Computed values

| formula | symmetry | system | functional | result |
|---|---|---|---|---|
| (101̄0)-oriented Re₂N surface | P6₃/mmc | 4.9 Å film | GGA-PBEsol | average nearest-neighbor distance ⟨d_NN⟩ 2.082 angstrom; height difference between the highest and lowest nuclei in the film 4.348 angstrom; minimum nearest-neighbour distance 2.079 angstrom |
| hessite (disilver telluride) | - | (010) slab, 9.1 Å film | GGA-PBE | average nearest-neighbor distance ⟨d_NN⟩ 2.785 angstrom; height difference between the highest and lowest nuclei in the film 8.532 angstrom; minimum nearest-neighbour distance 2.739 angstrom |
| (010)-oriented ordered W₀.₂Mo₀.₈C surface | Amm2 | 14.5 Å film | GGA-PBEsol | average nearest-neighbor distance ⟨d_NN⟩ 2.141 angstrom; height difference between the highest and lowest nuclei in the film 12.84 angstrom; minimum nearest-neighbour distance 2.021 angstrom |
| MoSSe | Pm | sheet, 1 layer | PBE+D3(BJ) | average nearest-neighbor distance ⟨d_NN⟩ 2.447 angstrom; vertical height h between the lowest and highest atoms 3.245 angstrom; a 3.217 angstrom |
| (100)-oriented ordered CoGe₀.₅Si₀.₅ surface | P2₁ | 9.1 Å film | GGA-PBE | average nearest-neighbor distance ⟨d_NN⟩ 2.339 angstrom; height difference between the highest and lowest nuclei in the film 7.799 angstrom; minimum nearest-neighbour distance 2.285 angstrom |
| (110)-oriented ordered Ge₀.₅Si₀.₅O₂ surface | C222₁ | 5.1 Å film | GGA-PBE | average nearest-neighbor distance ⟨d_NN⟩ 1.669 angstrom; height difference between the highest and lowest nuclei in the film 2.392 angstrom; minimum nearest-neighbour distance 1.634 angstrom |
| millerite (NiS) | R3m | (11-20) surface, 18.8 Å film | GGA-PBEsol | average nearest-neighbor distance ⟨d_NN⟩ 2.199 angstrom; height difference between the highest and lowest nuclei in the film 17.46 angstrom; minimum nearest-neighbour distance 2.164 angstrom |
| (111)-oriented alpha′-InAg₃ surface | Pm3̄m | 4.9 Å film | GGA-PBE | average nearest-neighbor distance ⟨d_NN⟩ 2.991 angstrom; height difference between the highest and lowest nuclei in the film 2.854 angstrom; minimum nearest-neighbour distance 2.987 angstrom |
| (001)-oriented B20 chromium monosilicide surface | - | 4.6 Å film | GGA-PBE | average nearest-neighbor distance ⟨d_NN⟩ 2.262 angstrom; height difference between the highest and lowest nuclei in the film 2.750 angstrom; minimum nearest-neighbour distance 2.174 angstrom |
| (0001)-oriented Ga₃Pt₂ surface | P3̄m1 | 5.2 Å film | GGA-PBEsol | average nearest-neighbor distance ⟨d_NN⟩ 2.577 angstrom; height difference between the highest and lowest nuclei in the film 3.434 angstrom; minimum nearest-neighbour distance 2.558 angstrom |
| (100)-oriented ordered Ga₀.₅Al₀.₅ surface | Cmmm | 6.1 Å film | GGA-PBEsol | average nearest-neighbor distance ⟨d_NN⟩ 2.826 angstrom; height difference between the highest and lowest nuclei in the film 4.257 angstrom; minimum nearest-neighbour distance 2.768 angstrom |
| GST-124 | R3m | 2D form, 1 layer | rev-vdW-DF2 | average nearest-neighbor distance ⟨d_NN⟩ 2.981 angstrom; vertical height h between the lowest and highest atoms 11.15 angstrom; a 4.236 angstrom |